DFT results

[r²SCAN+rVV10] Si₃₀B₈O₇₂ model of borosilicate glass with four B for every 15 Si, reaction B-O + HF → B-F + H-O of one molecule with one B-O bond, at one 1.37 Å bond picked for a low transition state, with the attacked B bonded to 3 O, and the leaving O to 1 B and 1 Si at an angle of 124° to the bond, in the product (remark: the glass is a bond-switching model): Bader charge of the attacked B = 2.46 e, Bader charge of the leaving O = -1.45 e, Bader charge of the molecule's F = -0.85 e, Bader charge of the transferred H = 0.66 e
[RPBE] bcc V(110) / bcc Mo(110) junction, listed from the bottom up, strained by up to 2.8%, close-packed rows parallel (remark: the same calculation in r2SCAN missed its lab check; an idealized interface): work of adhesion (between the lower V and the upper Mo) = 5.29 J/m²
[LAK on r²SCAN geometries] gallium zinc oxide (amorphous, 1 Ga per 2 Zn), O atom (bonded to 1 Ga and 3 Zn; to 1 Ga and 2 Zn without the defect; 2.95 Å from the defect) at an O vacancy (charge +2; the missing O was bonded to 2 Ga and 2 Zn; nearest metals Ga at 2.1 Å, Zn at 2.4 Å, Zn at 2.8 Å, Ga at 3.0 Å and Zn at 3.4 Å) (remark: such values missed their lab check; a learned potential made the glass; includes a lasting rearrangement of the glass): quadrupole coupling C_Q of ¹⁷O = -2.91 MHz
[PBEsol on r²SCAN geometries] TiN(001)/a-Ta₂O₅/TiN(001) stack with 5.2 extra O atoms per nm², model's 3 O atoms bonded to two Ta and one Ti in the amorphous Ta2O5 in a stack (remark: atoms' shifts narrowly missed their lab check; one small model of the interface; the shift's zero is unsure by a few tenths of an eV): mean initial-state O 1s binding-energy shift (relative to the mean line 3 to 5.5 Å from the metal in the amorphous Ta2O5) = 0.05 eV, lowest initial-state O 1s binding-energy shift (relative to the mean line 3 to 5.5 Å from the metal in the amorphous Ta2O5) = -0.10 eV, highest initial-state O 1s binding-energy shift (relative to the mean line 3 to 5.5 Å from the metal in the amorphous Ta2O5) = 0.31 eV